Relaxed structures from a DFT study of these cases:
- an O vacancy with added S near the interface of amorphous HfO2 on amorphous In2O3
- an O vacancy near the interface of amorphous HfO2 on amorphous In2O3

They can include metastable forms and reference structures, such as a clean host or a free molecule. Learned potentials proposed many of the starting structures, and made any amorphous part.

A periodic cell (Hf40In52O157S, charge +4), relaxed in r2SCAN:
250
Lattice="11 0 0 0 11 0 0 0 26.2338" pbc="T T T"
Hf 5.368 5.482 0.245
O 5.775 9.418 0.182
O 9.471 7.138 0.259
Hf 7.596 8.039 0.283
O 10.891 4.517 0.395
O 0.952 0.784 0.548
O 3.681 6.47 0.484
In 9.755 0.189 0.699
O 7.669 0.752 0.725
In 1.662 5.655 0.78
O 2.638 3.649 0.964
O 2.686 9.689 1.115
In 5.663 0.311 1.367
In 0.673 2.84 1.353
In 4.195 8.283 1.412
O 3.724 1.263 1.567
O 6.255 7.191 1.581
O 8.589 9.278 1.659
O 9.795 1.973 1.922
In 10.642 8.338 1.906
O 5.495 4.59 2.017
In 7.849 2.936 2.059
O 1.456 7.334 2.105
In 2.055 0.161 2.468
O 6.069 1.988 2.608
In 4.153 3.057 2.672
O 0.951 4.809 2.846
O 8.177 4.862 2.854
O 0.111 10.199 3.017
O 5.515 10.174 3.198
O 1.272 1.976 3.252
In 7.396 9.274 3.333
In 6.365 5.959 3.399
O 4.189 7.504 3.405
In 10.053 5.336 3.561
O 10.025 7.455 3.745
In 2.303 6.501 3.801
In 10.184 1.527 3.967
O 3.474 4.526 4.118
O 8.17 2.194 4.152
O 7.094 7.605 4.406
O 2.586 10.613 4.504
In 6.284 1.023 4.593
O 4.307 2.025 4.638
In 1.576 3.619 4.589
O 10.428 3.515 4.829
In 4.159 9.088 4.831
O 7.867 10.555 4.881
In 0.695 9.613 5
O 2.175 8.113 5.272
O 6.357 5.039 5.384
O 1.324 5.615 5.53
In 8.872 7.566 5.554
O 10.64 0.514 5.7
In 8.189 3.669 5.656
O 9.166 5.542 5.654
In 4.738 3.739 5.808
In 3.153 0.902 6.141
O 5.024 10.692 6.13
O 6.624 2.416 6.297
O 1.787 2.609 6.414
O 10.279 8.915 6.448
O 4.556 7.932 6.63
In 8.918 10.573 6.662
In 10.796 4.93 6.829
In 2.618 6.783 6.946
In 5.963 6.365 7.148
O 7.539 7.927 7.113
O 4.114 5.223 7.202
In 0.282 1.656 7.538
O 4.155 2.349 7.474
O 9.686 3.217 7.548
O 1.833 10.97 7.645
In 5.632 9.403 7.843
In 5.965 1.443 7.998
O 1.479 5.065 8.128
O 7.354 10.799 8.083
O 10.062 0.172 8.39
O 1.553 7.765 8.431
In 2.922 3.674 8.502
O 9.814 6.038 8.461
In 0.403 9.461 8.537
O 7.199 5.177 8.582
In 8.181 7.297 9.03
O 5.944 7.735 9.073
O 4.667 10.966 9.06
O 1.477 2.224 9.373
In 9.023 4.053 9.412
In 2.667 0.427 9.642
In 0.607 6.263 9.565
O 9.63 8.836 9.612
O 6.48 2.317 9.791
In 8.611 10.908 9.976
O 4.024 4.306 10.097
In 6.058 4.385 10.172
O 1.361 10.019 10.448
O 9.424 1.945 10.619
O 10.699 4.628 10.572
O 6.694 10.057 10.886
In 5.521 0.829 11.001
O 7.955 7.397 11.145
In 5.7 8.035 11.127
In 0.423 2.763 11.174
O 3.612 7.454 11.223
O 7.926 4.32 11.281
O 3.542 1.152 11.446
O 0.63 7.122 11.442
O 5.789 5.909 11.658
In 9.797 8.272 11.715
In 2.074 8.652 11.846
In 3.724 5.428 11.883
O 9.116 10.282 11.98
O 1.957 4.261 12.089
In 8.346 2.603 12.409
O 6.8 1.205 12.571
In 7.699 5.951 12.665
In 0.198 5.424 12.771
O 0.971 1.519 12.861
O 10.283 3.587 13.049
In 3.004 2.425 13.072
O 4.625 3.696 13.079
In 7.273 10.246 13.149
O 5.887 8.674 13.173
O 9.57 6.8 13.322
O 0.267 9.044 13.291
In 10.51 10.984 13.302
O 3.187 9.129 13.553
O 9.229 1.486 14.055
O 3.998 6.137 14.056
O 7.325 3.529 14.2
O 6.729 6.111 14.497
O 0.844 6.411 14.618
Hf 0.101 2.578 14.709
O 1.602 3.8 14.656
Hf 5.528 4.339 14.726
Hf 4.607 8.134 14.661
O 8.774 9.265 14.653
O 3.551 1.159 14.76
In 2.267 10.448 14.818
Hf 10.517 7.998 15.034
O 6.839 0.29 15.171
O 0.462 0.46 15.2
Hf 2.531 5.541 15.309
Hf 7.935 2.187 15.618
O 9.709 3.567 15.764
O 1.23 8.824 15.79
O 3.761 3.948 15.855
O 6.244 8.463 15.861
O 3.889 9.763 16.096
Hf 4.968 0.581 16.178
O 9.282 6.506 16.235
O 3.361 7.219 16.228
O 5.936 2.566 16.266
Hf 7.217 6.825 16.38
Hf 8.039 10.014 16.428
O 9.059 0.794 16.615
O 5.839 5.345 16.632
O 0.936 2.222 16.869
O 10.071 9.415 16.887
Hf 10.962 0.46 17.283
Hf 9.398 4.743 17.319
Hf 2.783 2.91 17.352
O 8.084 3.187 17.549
O 2.237 5.204 17.526
Hf 2.335 8.524 17.456
O 6.207 10.702 17.565
O 3.668 1.097 17.729
O 7.864 8.346 17.783
Hf 6.291 3.976 17.981
O 1.575 10.447 18.069
O 7.674 5.617 18.247
O 0.616 7.532 18.194
S 3.42 6.162 18.273
O 4.427 3.48 18.466
O 10.785 4.562 18.707
Hf 9.864 8.597 18.805
O 8.569 10.395 18.76
O 10.53 1.365 19.124
Hf 6.68 9.607 19.109
O 2.119 3.05 19.396
O 3.204 8.886 19.354
Hf 1.086 6 19.487
Hf 3.069 10.911 19.495
O 5.915 7.82 19.55
O 3.134 5.604 19.776
O 9.14 7.091 19.891
O 6.167 4.374 20.075
Hf 0.24 2.979 20.166
Hf 7.148 6.298 20.244
O 5.004 10.293 20.232
O 10.46 9.773 20.32
Hf 9.059 0.54 20.415
Hf 4.087 3.49 20.447
O 7.23 1.683 20.577
O 3.864 1.495 20.69
O 0.559 7.386 20.816
O 7.349 10.178 20.989
O 0.355 4.871 21.143
O 1.924 10.718 21.194
O 9.567 2.436 21.297
O 8.5 5.038 21.267
Hf 4.598 8.26 21.256
Hf 5.724 0.694 21.633
O 5.485 6.531 21.596
Hf 7.474 3.407 21.797
Hf 0.862 9.08 21.833
O 3.162 4.446 21.927
Hf 9.854 6.489 21.905
O 1.078 2.404 21.973
O 7.839 7.5 21.957
O 5.407 2.769 22.156
O 2.843 7.992 22.163
O 9.36 0.052 22.361
O 4.196 10.912 22.738
O 10 8.491 22.752
Hf 8.066 9.498 22.788
Hf 2.458 1.039 22.864
Hf 1.323 4.373 23.048
O 5.734 8.755 22.99
O 6.538 4.766 23.148
Hf 10.197 1.71 23.316
O 0.534 6.327 23.282
O 6.758 0.14 23.476
O 8.18 2.617 23.474
Hf 4.48 4.367 23.537
Hf 6.653 6.738 23.512
O 0.801 0.486 23.806
O 2.967 2.76 23.837
O 9.072 6.192 23.884
O 1.178 8.913 23.883
O 10.724 3.575 23.993
Hf 2.657 7.232 24.148
O 4.704 6.362 24.153
O 2.587 5.174 24.379
Hf 4.95 10.228 24.529
O 7.979 8.636 24.612
Hf 10.472 7.722 24.745
O 3.119 0.365 24.88
O 9.336 0.98 25.01
O 3.506 8.856 25.001
Hf 7.413 1.68 25.131
In 9.317 4.66 25.315
O 4.97 3.807 25.428
O 5.455 1.055 25.523
O 6.942 6.326 25.527
O 1.209 7.193 25.634
Hf 1.696 10.094 25.575
In 3.54 2.227 25.863
O 10.741 9.441 26.129
O 7.849 3.431 26.155

A periodic cell (Hf40In52O157S, charge +4), relaxed in r2SCAN:
250
Lattice="11 0 0 0 11 0 0 0 26.2338" pbc="T T T"
Hf 5.326 5.497 0.197
O 5.726 9.382 0.175
O 3.594 6.507 0.349
Hf 7.543 8.017 0.344
O 0.925 0.778 0.437
O 9.424 7.122 0.362
O 7.632 0.671 0.649
O 10.763 4.499 0.639
In 9.703 0.147 0.661
O 2.587 3.603 0.938
In 1.622 5.594 0.886
O 2.687 9.732 1.049
In 0.632 2.739 1.282
In 5.64 0.278 1.355
In 4.09 8.247 1.439
O 3.708 1.251 1.541
O 6.13 7.135 1.521
O 8.562 9.262 1.68
O 9.748 1.882 1.911
O 5.406 4.594 1.971
In 10.654 8.332 1.966
In 7.839 2.937 2.057
O 1.544 7.412 2.071
In 2.042 0.149 2.455
O 6.069 1.965 2.571
In 4.139 3.033 2.669
O 8.131 4.896 2.758
O 1.012 4.924 2.912
O 0.124 10.191 3.026
O 1.253 1.979 3.194
O 5.494 10.162 3.195
In 6.301 5.942 3.385
O 4.183 7.48 3.425
In 7.387 9.31 3.37
In 10.015 5.288 3.5
In 2.259 6.534 3.84
O 10.086 7.399 3.757
In 10.158 1.522 3.964
O 8.15 2.248 4.15
O 3.486 4.505 4.119
O 7.143 7.576 4.336
O 2.592 10.624 4.483
In 6.279 1.049 4.597
O 4.317 2.016 4.627
In 1.578 3.619 4.572
O 10.439 3.513 4.744
In 4.155 9.092 4.846
O 7.881 10.611 4.869
In 0.71 9.649 5.037
O 2.176 8.135 5.296
O 6.351 5.041 5.368
In 8.889 7.534 5.539
O 9.18 5.513 5.625
O 1.365 5.609 5.572
O 10.625 0.516 5.692
In 8.183 3.668 5.71
In 4.725 3.745 5.81
In 3.156 0.901 6.142
O 5.024 10.689 6.122
O 6.609 2.419 6.306
O 1.772 2.581 6.372
O 10.269 8.91 6.427
O 4.568 7.932 6.631
In 8.912 10.554 6.672
In 10.812 4.948 6.832
In 2.639 6.778 6.972
O 7.553 7.915 7.087
O 4.132 5.225 7.215
In 5.974 6.361 7.162
In 0.287 1.651 7.536
O 4.141 2.355 7.466
O 9.686 3.223 7.503
O 1.828 10.957 7.624
In 5.629 9.404 7.86
In 5.952 1.444 8.005
O 1.493 5.049 8.14
O 7.345 10.798 8.069
O 10.061 0.171 8.382
O 9.827 6.044 8.44
O 1.547 7.758 8.425
In 2.936 3.672 8.54
O 7.214 5.16 8.563
In 0.407 9.457 8.551
In 8.198 7.299 9.025
O 4.657 10.966 9.046
O 5.966 7.727 9.069
O 1.477 2.217 9.361
In 9.033 4.031 9.404
In 2.665 0.424 9.646
In 0.614 6.252 9.571
O 9.632 8.84 9.604
O 6.473 2.32 9.787
In 8.609 10.916 9.981
O 4.045 4.331 10.101
In 6.075 4.392 10.18
O 1.374 10.006 10.435
O 10.706 4.612 10.543
O 9.421 1.963 10.579
O 6.699 10.064 10.856
In 5.52 0.832 11.008
O 7.975 7.396 11.136
In 5.716 8.034 11.137
In 0.427 2.763 11.184
O 3.625 7.451 11.205
O 7.943 4.323 11.262
O 3.543 1.175 11.433
O 0.635 7.121 11.434
O 5.814 5.915 11.664
In 9.81 8.28 11.722
In 3.746 5.438 11.904
In 2.083 8.644 11.851
O 9.132 10.294 11.97
O 1.969 4.271 12.069
In 8.364 2.61 12.4
O 6.825 1.205 12.546
In 7.736 5.944 12.661
In 0.228 5.43 12.788
O 0.968 1.52 12.857
O 10.298 3.6 13.034
In 2.999 2.444 13.083
O 4.64 3.698 13.056
O 5.894 8.701 13.164
In 7.29 10.257 13.153
O 9.594 6.808 13.32
O 0.291 9.043 13.28
In 10.506 10.968 13.344
O 3.184 9.121 13.538
O 9.251 1.508 14.041
O 4.056 6.134 14.085
O 7.343 3.546 14.157
O 6.797 6.115 14.493
O 1.606 3.821 14.647
O 0.886 6.438 14.594
O 8.834 9.326 14.635
Hf 0.114 2.584 14.713
Hf 5.544 4.365 14.703
Hf 4.622 8.178 14.689
O 3.509 1.204 14.771
In 2.292 10.428 14.849
Hf 10.554 8 15.042
O 6.87 0.336 15.148
O 0.482 0.46 15.21
Hf 2.559 5.558 15.328
Hf 7.956 2.234 15.606
O 9.724 3.583 15.757
O 3.796 3.926 15.822
O 6.324 8.484 15.828
O 1.237 8.839 15.832
O 4.042 9.816 15.939
Hf 4.982 0.628 16.144
O 5.96 2.617 16.234
O 9.329 6.58 16.247
O 3.313 7.276 16.228
Hf 7.261 6.845 16.361
Hf 8.052 10.055 16.407
O 9.09 0.841 16.591
O 5.854 5.383 16.607
O 0.963 2.218 16.86
O 10.062 9.474 16.912
Hf 10.968 0.468 17.286
Hf 2.788 2.921 17.318
Hf 9.417 4.761 17.334
O 2.244 5.137 17.447
O 8.062 3.226 17.537
O 6.206 10.714 17.512
Hf 2.189 8.4 17.594
O 3.661 1.071 17.721
O 7.878 8.381 17.798
Hf 6.285 4.021 17.958
O 1.576 10.409 18.098
S 3.331 6.085 18.234
O 7.669 5.667 18.261
O 0.563 7.59 18.276
O 4.466 3.388 18.492
O 10.63 4.393 18.733
O 8.504 10.524 18.713
Hf 9.895 8.559 18.78
O 10.546 1.406 19.134
Hf 6.699 9.663 19.067
O 2.151 2.984 19.421
O 3.211 8.841 19.491
Hf 3.043 10.884 19.476
O 5.934 7.891 19.628
O 3.162 5.521 19.741
O 9.072 7.18 19.98
Hf 0.244 3.128 20.094
O 6.175 4.399 20.089
O 5.027 10.415 20.122
Hf 7.144 6.324 20.24
O 10.341 9.886 20.242
Hf 9.056 0.604 20.324
Hf 4.01 3.498 20.41
O 7.211 1.693 20.567
O 3.758 1.488 20.837
O 7.303 10.165 21.029
Hf 1.888 6.43 21.131
O 0.458 7.773 21.085
O 1.857 10.707 21.155
O 9.562 2.477 21.3
O 0.38 4.923 21.275
O 8.511 5.08 21.285
Hf 4.722 8.382 21.294
Hf 5.713 0.721 21.602
O 5.536 6.581 21.642
Hf 7.488 3.433 21.746
O 3.137 4.608 21.942
Hf 9.847 6.561 21.859
O 1.055 2.398 22.051
O 5.393 2.785 22.141
O 7.846 7.49 22.055
Hf 0.309 9.681 22.064
O 3.115 7.619 22.205
O 9.496 10.973 22.295
O 4.21 10.673 22.63
Hf 2.524 0.969 22.724
Hf 7.973 9.494 22.847
O 9.849 8.504 22.939
O 1.114 6.242 23.066
O 5.825 8.733 23.121
Hf 1.387 4.168 23.216
O 6.579 4.738 23.161
Hf 10.162 1.77 23.274
O 8.185 2.579 23.43
O 6.734 0.171 23.461
Hf 4.536 4.298 23.541
Hf 6.636 6.705 23.536
O 0.766 0.281 23.555
O 3.036 2.701 23.736
O 9.402 6.139 23.919
O 1.137 8.789 23.933
O 10.77 3.49 24.202
O 4.737 6.279 24.23
Hf 2.654 7.067 24.321
Hf 4.924 10.186 24.538
O 2.673 4.975 24.553
O 7.991 8.622 24.71
O 3.089 0.374 24.755
O 9.312 0.893 24.929
Hf 10.389 7.794 24.871
O 3.454 8.85 24.97
Hf 7.394 1.653 25.104
O 5.042 3.741 25.419
O 5.417 1.016 25.501
In 9.298 4.719 25.458
O 7.019 6.238 25.536
Hf 1.702 10.091 25.503
O 1.032 6.914 25.598
In 3.544 2.213 25.836
O 7.877 3.365 26.15
O 10.764 9.421 26.189

A periodic cell (Hf40In52O157S, charge +3, net moment 1 μB), relaxed in r2SCAN:
250
Lattice="11 0 0 0 11 0 0 0 26.2338" pbc="T T T"
Hf 5.407 5.564 0.248
O 5.811 9.502 0.204
O 9.492 7.225 0.317
Hf 7.665 8.131 0.288
O 10.885 4.539 0.392
O 3.702 6.53 0.45
O 1.009 0.848 0.506
In 9.755 0.233 0.681
O 7.661 0.875 0.746
In 1.662 5.681 0.761
O 2.647 3.692 0.951
O 2.733 9.732 1.14
In 5.661 0.384 1.403
In 0.691 2.877 1.359
In 4.229 8.318 1.431
O 3.713 1.31 1.558
O 6.301 7.261 1.58
O 8.606 9.401 1.663
O 9.835 1.985 1.904
In 10.68 8.38 1.915
In 7.872 2.919 2.043
O 5.462 4.686 2.022
O 1.492 7.35 2.118
In 2.08 0.193 2.489
O 6.042 2.072 2.623
In 4.143 3.113 2.661
O 0.939 4.808 2.821
O 0.149 10.224 3.043
O 8.115 4.761 3.102
O 5.537 10.196 3.186
O 1.283 1.993 3.251
In 7.436 9.304 3.345
In 6.255 6.052 3.426
O 4.242 7.487 3.413
In 10.069 5.379 3.561
O 9.963 7.48 3.7
In 2.318 6.493 3.801
In 10.209 1.5 3.961
O 8.179 2.071 4.078
O 3.445 4.557 4.116
O 7.087 7.65 4.42
O 2.623 10.6 4.499
In 6.265 1.015 4.595
O 4.277 2.046 4.618
In 1.552 3.625 4.597
O 10.388 3.51 4.787
In 4.189 9.082 4.855
O 7.851 10.533 4.931
In 0.736 9.63 5.041
In 8.085 3.763 5.338
O 2.201 8.096 5.258
O 6.279 5.104 5.367
O 1.25 5.62 5.493
O 9.158 5.554 5.646
In 8.858 7.574 5.575
O 10.661 0.496 5.698
In 4.709 3.748 5.81
In 3.17 0.9 6.14
O 5.053 10.713 6.106
O 6.622 2.483 6.212
O 1.788 2.571 6.38
O 10.292 8.895 6.435
O 4.561 7.954 6.648
In 8.946 10.569 6.678
In 10.747 4.86 6.823
In 2.594 6.747 6.93
O 7.534 7.929 7.143
O 4.095 5.232 7.195
In 5.936 6.37 7.188
O 4.171 2.36 7.458
In 0.308 1.614 7.55
O 9.763 3.142 7.586
O 1.852 10.902 7.595
In 6.011 1.477 7.936
In 5.681 9.409 7.853
O 1.49 5.003 8.065
O 7.374 10.825 8.068
O 10.097 0.115 8.405
O 9.806 6 8.447
O 1.526 7.701 8.405
In 2.923 3.632 8.55
O 7.193 5.189 8.568
In 0.401 9.401 8.555
O 4.703 10.987 8.995
In 8.171 7.233 9.055
O 5.927 7.729 9.093
O 1.515 2.131 9.346
In 9.021 3.961 9.391
In 0.611 6.164 9.526
In 2.699 0.332 9.608
O 9.594 8.812 9.618
O 6.525 2.342 9.727
In 8.618 10.871 10.007
O 4.086 4.313 10.061
In 6.102 4.397 10.183
O 1.428 9.908 10.412
O 10.733 4.487 10.483
O 9.403 1.874 10.58
In 5.534 0.88 10.943
O 6.682 10.091 10.862
In 0.428 2.601 11.152
O 7.916 7.321 11.171
In 5.721 8.002 11.152
O 7.958 4.316 11.259
O 3.63 7.379 11.264
O 3.551 1.13 11.377
O 0.593 7.029 11.384
O 5.788 5.862 11.717
In 9.753 8.219 11.689
O 1.982 4.141 11.871
In 3.729 5.33 11.903
In 2.056 8.543 11.878
O 9.066 10.236 12.057
In 8.387 2.599 12.378
O 6.775 1.292 12.54
In 0.25 5.283 12.627
In 7.624 5.854 12.797
O 0.962 1.356 12.861
In 2.999 2.358 13.041
O 10.313 3.491 12.95
O 4.652 3.589 13.105
In 7.2 10.342 13.141
O 5.943 8.693 13.167
O 0.243 8.911 13.175
O 9.521 6.687 13.267
In 10.438 10.807 13.517
O 3.204 8.927 13.613
O 9.247 1.471 14.027
O 3.971 5.921 14.054
O 7.349 3.727 14.163
O 1.69 3.711 14.382
O 0.821 6.267 14.451
O 3.723 0.985 14.571
O 6.493 6.271 14.59
Hf 4.725 7.834 14.587
Hf 0.171 2.516 14.667
In 2.318 10.396 14.721
Hf 5.429 4.33 14.775
O 9.005 9.312 14.796
Hf 10.424 7.699 14.89
O 6.946 0.31 15.149
O 0.569 0.424 15.271
Hf 2.421 5.439 15.39
Hf 7.971 2.254 15.534
O 9.75 3.606 15.626
O 1.011 8.725 15.679
O 3.677 3.896 15.962
O 6.051 8.448 15.982
O 9.143 6.478 16.119
O 3.328 7.181 16.108
Hf 4.943 0.598 16.164
O 5.944 2.592 16.186
O 3.674 9.834 16.299
Hf 8.251 10.186 16.47
O 9.193 0.978 16.611
Hf 7.108 6.923 16.625
O 0.964 2.412 16.675
O 5.773 5.339 16.745
Hf 9.434 4.735 17.214
Hf 2.24 8.492 17.157
O 1.713 5.116 17.268
O 10.168 9.887 17.342
O 8.09 3.218 17.417
Hf 0.165 0.687 17.461
O 6.326 10.771 17.531
O 3.723 1.218 17.641
Hf 2.622 3.213 17.593
O 8.103 8.49 17.644
Hf 6.32 3.96 17.979
O 0.398 7.442 18.006
O 1.656 10.247 18.171
O 7.783 5.536 18.281
O 4.474 3.435 18.558
O 10.639 4.511 18.764
O 2.784 7.22 18.851
O 6.182 7.516 18.871
Hf 10.01 8.684 18.945
O 10.173 1.626 19.034
Hf 6.474 9.498 18.997
O 1.613 1.769 19.051
Hf 1.109 5.927 19.229
Hf 2.968 0.27 19.325
O 8.304 10.222 19.306
O 2.252 4.116 19.561
O 4.486 9.875 19.771
S 3.963 6.839 19.888
O 9.09 7.2 19.948
Hf 0.319 3.028 20.122
O 6.227 4.384 20.147
Hf 7.226 6.356 20.22
Hf 9.127 0.627 20.398
O 10.588 10.027 20.379
Hf 4.204 3.648 20.504
O 0.546 7.539 20.63
O 3.938 1.608 20.739
O 7.263 1.641 20.681
O 0.357 4.98 21.14
O 6.544 9.916 21.177
O 2.041 10.697 21.19
O 8.557 5.096 21.291
O 9.667 2.52 21.375
O 5.639 6.928 21.509
Hf 4.641 8.707 21.591
Hf 5.72 0.825 21.736
Hf 7.55 3.469 21.796
Hf 9.948 6.556 21.844
Hf 0.9 9.122 21.84
O 1.263 2.516 21.892
O 3.295 4.693 21.949
O 7.907 7.569 22.04
O 5.467 2.823 22.266
O 2.861 8.146 22.289
O 9.142 0.133 22.369
O 4.246 10.688 22.634
O 10.033 8.58 22.705
Hf 2.471 1.04 22.774
Hf 7.996 9.518 22.822
Hf 1.378 4.453 22.96
O 6.517 4.844 23.059
O 0.648 6.458 23.212
Hf 10.178 1.758 23.321
O 5.891 8.759 23.431
O 6.699 0.295 23.529
O 8.208 2.784 23.544
Hf 6.692 6.753 23.508
Hf 4.498 4.39 23.596
O 0.773 0.532 23.652
O 3.062 2.772 23.778
O 9.16 6.253 23.9
O 1.159 8.981 23.949
O 10.82 3.598 23.951
O 4.708 6.384 24.115
Hf 2.628 7.249 24.201
O 2.567 5.18 24.425
Hf 4.967 10.263 24.63
Hf 10.444 7.848 24.73
O 8.292 8.855 24.705
O 3.12 0.399 24.777
O 9.312 1.063 25.019
O 3.501 8.895 25.058
Hf 7.388 1.781 25.151
In 9.383 4.654 25.242
O 5.019 3.855 25.487
O 6.969 6.452 25.51
O 5.43 1.126 25.573
Hf 1.737 10.133 25.606
O 1.166 7.222 25.658
In 3.517 2.266 25.841
O 7.864 3.534 26.179
O 10.797 9.511 26.193

A periodic cell (Hf40In52O157S, charge +3, net moment 1 μB), relaxed in r2SCAN:
250
Lattice="11 0 0 0 11 0 0 0 26.2338" pbc="T T T"
O 5.907 9.482 0.122
Hf 5.421 5.574 0.243
O 9.561 7.206 0.276
Hf 7.693 8.132 0.283
O 10.952 4.587 0.386
O 1.043 0.849 0.523
O 3.759 6.554 0.585
In 9.822 0.246 0.684
O 7.717 0.832 0.746
In 1.732 5.728 0.708
O 2.671 3.701 0.963
O 2.79 9.724 1.108
In 5.703 0.361 1.367
In 0.719 2.913 1.368
In 4.327 8.363 1.535
O 3.757 1.311 1.565
O 6.335 7.288 1.619
O 8.641 9.346 1.686
O 9.844 2.026 1.912
In 10.682 8.361 1.903
O 5.545 4.622 2.007
In 7.875 2.96 2.054
O 1.482 7.347 2.105
In 2.096 0.188 2.449
O 6.099 1.994 2.65
In 4.189 3.1 2.654
O 0.97 4.812 2.843
O 8.193 4.874 2.881
O 5.426 9.998 3.005
O 0.154 10.225 2.989
O 1.301 1.986 3.251
In 7.367 9.249 3.303
In 6.358 5.979 3.416
O 4.241 7.429 3.478
In 10.079 5.362 3.553
O 10.043 7.483 3.749
In 2.32 6.484 3.782
In 10.219 1.555 3.951
O 3.494 4.524 4.115
O 8.201 2.201 4.159
O 7.102 7.613 4.43
O 2.599 10.601 4.48
In 6.306 1.07 4.627
O 4.319 2.027 4.63
In 1.599 3.621 4.586
O 10.453 3.531 4.827
In 4.146 9.062 4.85
O 7.803 10.549 4.853
In 0.697 9.61 4.977
O 2.169 8.107 5.256
O 6.357 5.034 5.388
O 1.329 5.613 5.512
In 8.189 3.684 5.647
O 9.175 5.546 5.637
In 8.873 7.563 5.562
O 10.612 0.495 5.665
In 4.731 3.737 5.817
In 3.156 0.885 6.115
O 5.038 10.677 6.081
O 6.626 2.428 6.31
O 1.776 2.565 6.384
O 10.267 8.921 6.43
In 8.891 10.572 6.634
O 4.541 7.928 6.651
In 10.794 4.892 6.799
In 2.61 6.758 6.929
O 7.525 7.916 7.12
O 4.107 5.214 7.195
In 5.944 6.352 7.153
In 0.27 1.613 7.505
O 4.14 2.333 7.463
O 9.656 3.181 7.499
O 1.817 10.913 7.579
In 5.644 9.376 7.848
In 5.949 1.424 7.989
O 1.479 5 8.082
O 7.338 10.785 8.062
O 10.043 0.141 8.365
O 9.797 6.01 8.431
O 1.502 7.707 8.39
In 2.903 3.619 8.541
In 0.364 9.411 8.494
O 7.188 5.147 8.554
In 8.156 7.247 9.03
O 4.651 10.934 9.008
O 5.926 7.699 9.085
O 1.447 2.147 9.33
In 8.996 3.993 9.369
In 0.598 6.172 9.524
In 2.646 0.353 9.583
O 9.572 8.833 9.593
O 6.451 2.297 9.775
In 8.582 10.865 9.992
O 4.033 4.329 10.065
In 6.051 4.369 10.157
O 1.355 9.937 10.375
O 10.697 4.496 10.475
O 9.365 1.866 10.578
O 6.64 10.038 10.866
In 5.479 0.815 10.981
O 7.924 7.338 11.14
In 0.374 2.613 11.151
O 7.918 4.275 11.237
O 3.595 7.4 11.242
In 5.685 8.001 11.154
O 3.496 1.149 11.357
O 0.58 7.042 11.374
O 5.777 5.87 11.666
In 9.754 8.24 11.66
In 2.016 8.58 11.812
O 1.955 4.171 11.882
In 3.716 5.376 11.913
O 9.025 10.236 12.053
In 8.331 2.56 12.385
O 6.747 1.212 12.55
In 0.245 5.295 12.648
In 7.668 5.857 12.67
O 0.921 1.377 12.866
In 2.955 2.402 13.014
O 10.268 3.512 12.962
O 4.596 3.655 13.074
O 9.549 6.696 13.241
O 5.849 8.668 13.202
O 0.202 8.944 13.163
In 7.179 10.269 13.183
O 3.098 9.04 13.537
In 10.399 10.835 13.495
O 9.233 1.481 14.053
O 7.305 3.557 14.141
O 4.019 6.036 14.112
O 1.656 3.722 14.404
O 3.68 1.047 14.541
O 6.744 6.105 14.51
O 0.855 6.291 14.453
Hf 0.126 2.538 14.683
Hf 5.472 4.327 14.729
Hf 4.515 8.049 14.677
In 2.262 10.48 14.709
O 8.904 9.254 14.824
Hf 10.437 7.731 14.851
O 6.949 0.306 15.166
O 0.506 0.435 15.273
Hf 2.446 5.432 15.403
Hf 7.955 2.23 15.581
O 9.713 3.622 15.682
O 1.019 8.741 15.653
O 6.055 8.383 15.936
O 3.678 3.883 15.958
Hf 4.918 0.639 16.124
O 3.74 9.75 16.088
O 5.932 2.588 16.205
O 9.255 6.515 16.167
O 3.271 7.174 16.202
Hf 7.17 6.858 16.385
Hf 8.192 10.164 16.534
O 9.174 0.946 16.65
O 5.805 5.33 16.61
O 0.917 2.387 16.694
Hf 2.126 8.457 17.199
O 10.175 9.774 17.247
Hf 9.401 4.755 17.268
O 1.741 5.114 17.305
Hf 0.118 0.651 17.473
O 8.052 3.254 17.488
O 6.219 10.756 17.474
O 3.663 1.177 17.588
Hf 2.592 3.19 17.589
O 7.9 8.43 17.762
Hf 6.261 3.988 17.95
O 0.467 7.464 18.079
O 7.645 5.671 18.234
O 1.71 10.232 18.169
O 4.454 3.354 18.565
O 10.617 4.534 18.793
Hf 9.934 8.655 18.9
O 1.578 1.754 19.037
S 4.119 6.15 18.959
O 2.887 7.203 19.024
O 8.383 10.445 18.959
O 10.168 1.58 19.07
Hf 6.546 9.68 19.067
Hf 1.129 5.902 19.328
Hf 2.957 0.332 19.372
O 2.177 4.053 19.597
O 5.904 7.925 19.715
O 9.103 7.141 19.936
O 4.713 10.321 19.999
Hf 0.286 3.001 20.148
O 6.199 4.445 20.09
Hf 7.192 6.377 20.247
O 10.492 9.93 20.344
Hf 9.018 0.653 20.419
Hf 4.177 3.743 20.523
O 7.21 1.701 20.621
O 0.577 7.466 20.674
O 3.78 1.7 20.805
O 6.893 10.094 21.15
O 0.318 4.954 21.176
O 1.994 10.709 21.171
O 9.604 2.536 21.344
O 8.453 5.138 21.363
Hf 5.624 0.782 21.598
Hf 4.889 8.513 21.574
O 5.607 6.64 21.746
Hf 7.508 3.45 21.839
Hf 0.918 9.103 21.783
Hf 9.93 6.552 21.866
O 1.149 2.479 21.958
O 3.249 4.738 21.977
O 7.898 7.612 22.02
O 3.032 8.074 22.131
O 5.436 2.848 22.183
O 9.252 0.144 22.366
O 4.262 10.704 22.649
O 10.068 8.569 22.705
Hf 2.489 1.043 22.797
Hf 8.065 9.562 22.851
Hf 1.362 4.455 23.017
O 0.625 6.444 23.25
Hf 10.229 1.777 23.31
O 6.574 4.724 23.26
O 5.941 8.735 23.349
O 6.725 0.268 23.513
O 8.232 2.689 23.507
Hf 6.797 6.676 23.534
Hf 4.506 4.405 23.621
O 0.82 0.541 23.729
O 3.028 2.8 23.784
O 1.26 8.982 23.837
O 9.132 6.261 23.888
O 10.78 3.638 23.986
Hf 2.71 7.284 24.117
O 4.783 6.359 24.264
O 2.579 5.225 24.452
Hf 5.022 10.291 24.592
Hf 10.504 7.851 24.718
O 8.335 8.839 24.713
O 3.167 0.409 24.796
O 9.376 1.052 25.018
O 3.56 8.899 24.989
Hf 7.445 1.737 25.139
In 9.378 4.717 25.318
O 4.975 3.856 25.511
O 5.471 1.133 25.575
O 7.044 6.417 25.567
O 1.281 7.327 25.62
Hf 1.788 10.097 25.573
In 3.524 2.261 25.855
O 10.836 9.517 26.141
O 7.892 3.499 26.159
